Calculated properties

r2SCAN+rVV10 run on NbCl5 on am-Al2O3 with a surface OH concentration of 7.2×10¹⁴ cm⁻², non-dissociative adsorption, θ = 0.90 nm⁻² (remark: one small patch, and a learned potential made the glass; the surface is metastable, as it has a lower form) finished: length of the shortest adsorbate-to-surface Nb-O bond = 2.12 angstrom, shortest H-bond distance r(H···Cl), surface O-H donor = 2.29 angstrom, largest Nb-Cl bond length change, adsorbed minus free molecule = 0.125 angstrom